DFT results

Formula	Space group	Case	Functional	Remark	Result
Ga5 In1 Se5 Te1	Cm	ultrathin sheet, 1 layer	HSE12s	doubtful	ionization potential 6.16 eV
Hf2 La2 O5 Se2(101) surface	I4/mmm	4.0 Å film	HSE06	-	mean NN distance 2.244 Å; film thickness (nucleus to nucleus) 2.818 Å; shortest nearest-neighbor distance 1.913 Å
Pb3 S4 Sn1	R-3m	neutral Sn vacancy, 32-atom cell	HSE06	-	calculated maximum gap around the Fermi energy 0.312 eV; calculated energy gap between occupied and unoccupied states 0.000 eV
Ta2Pd	Fmmm	(010) surface, 12.8 Å film	MS0	-	DOS near E_F (about ±0.2 eV) 0.820 states/eV per atom